DFT results

Q: What does DFT-PBEsol give for CaCe3Se2S2 (space group Cmmm) (1 + 1 superlattice)?
A: The mean S–neighbor distance (6 nearest neighbors) is 2.875 Å.